* ordered MnAs3.5P0.5 in P1: SevenNet-l3i5 (machine-learned potential) formation enthalpy -0.15 eV/atom
* Ca2CdSeO6 in R-3: PBEsol low-frequency dielectric constant 19.1